Calculations on the (110) surface of SrAu2Bi4 [P42/mnm] (slab: large) with learned potential, on a structure that it relaxed and DFT didn't yield an OH adsorption energy E_ads by machine-learned force field (MLFF-optimised geometry, not re-optimised with DFT) of 0.46 eV, an OOH adsorption energy E_ads by machine-learned force field (MLFF-optimised geometry, not re-optimised with DFT) of 4.15 eV and an OH adsorption energy minus OOH adsorption energy from a machine learning potential on its own optimised structure without DFT reoptimisation of -3.689 eV.